{"formula": "substitutional N on an O site near the amorphous HfO2/amorphous SiO2 interface", "case": "1.3 Å into the amorphous HfO2 from interface 1, at a site bonded to 3 Hf", "xc": "HSE06", "remark": "one site in one model; a metastable level; a nearby site is lower; a lower state of another sort isn't counted; includes a wider rearrangement of the stack; not converged with the cell's size; an unsure charge correction; this method missed its lab check; includes rebonding", "vertical defect level above the valence band edge of amorphous HfO2, charge state +4 to +3 [eV]": 4.03, "E_relax after vertical transition (+4 → +3) [eV]": 2.32, "offset ΔQ of the potential energy minima in the configuration coordinate diagram, +4/+3 [amu^½ Å]": 30.7}
{"formula": "near-interfacial V_O in an amorphous HfO2/Al2O3 bilayer, both layers amorphous", "case": "0.9 Å into the amorphous HfO2 from interface 1, at a site bonded to 1 Al + 2 Hf", "xc": "HSE06", "remark": "one site in one model; a metastable level; the defect moves or rebonds away from this site; a nearby site is lower; a lower state of another sort isn't counted; not converged with the cell's size; a lower structure may be missing; this method missed its lab check; includes rebonding", "vertical defect level above the valence band edge of amorphous HfO2, charge state +1 to +2 [eV]": 1.33, "offset ΔQ of the potential energy minima in the configuration coordinate diagram, +2/+1 [amu^½ Å]": 22.4}